HSE06 on r²SCAN geometries gives an In atom (bonded to 5 O; 3.77 Å from the defect) at interstitial H (charge -1; as H on metal; nearest metals Zn at 1.6 Å, Zn at 1.7 Å, Ga at 3.7 Å, In at 3.8 Å and Zn at 3.9 Å) in amorphous InGaZnO4 of low density (4.75 g/cm³) (remark: such values missed their lab check, which had only other elements; a learned potential made the glass; usually not the lowest form at this charge; includes a lasting rearrangement of the glass; the sign means little, as η is near 1) a quadrupole coupling C_Q of ¹¹⁵In of -277 MHz. rev-vdW-DF2//r²SCAN+rVV10 predicts that the reaction O-H* + Hf(NMe2)4 → O-Hf(NMe2)3* + HNMe2 (Hf(NMe2)4 = tetrakis(dimethylamido)hafnium) at a full inhibitor layer of trimethoxy(phenyl)silane (bound by SiPh(OMe)3 + H* → SiC8H11O2* + CH4O; 2.1 per nm²), less one molecule per cell, on non-crystalline SiO2 with 4.1 surface OH groups per square nanometer (1.45 nm² cell) (remark: not checked against measurements; a higher saddle may lie on the way; an unconfirmed saddle; one patch of a glass that a learned potential made; the reference layer relaxed to a lower form; the slab has a lower form) has a transition-state energy (relative to the separated reactants) of -0.65 eV and an activation barrier (from the adsorbed state) of 0.28 eV.